## adsorbed SiH₂ on amorphous Al₂O₃ at an OH coverage of 7.2 groups per nm², non-dissociative adsorption, θ = 0.90 nm⁻²
r2SCAN+rVV10 results
remark: one small patch, and a learned potential made the glass; the surface is metastable, as it has a lower form; at best metastable, as a reacted form is lower in r2SCAN+rVV10; a bond of the surface opens
shortest Si_ads–O_surf bond distance: 1.86 Å
largest change in silicon-hydrogen bond length on adsorption: -0.009 Å